First-principles data

Ti₂SiGeO₈ [Imm2] was studied in HSE06, where its calculated smallest direct gap equals 3.210 eV.

SnAg₂Au₃ [C2/m] was studied in PET-OMat-S (machine-learned potential), where its energy of formation equals -0.08 eV per atom.

In₂GaSb₂Bi [Cm] was studied in revPBE+D3(BJ) (remark: doubtful: the pseudopotential, basis or grid may have caused an error; without LO-TO splitting), where its top optical phonon equals 260 cm⁻¹.

Within r2SCAN, beta-yttrium pyrosilicate (biaxially strained by -2% in the (100) plane) is found to have an energy relative to the unstrained cell of 6.958 meV/atom and a mean in-plane stress, positive in tension of -4.013 GPa.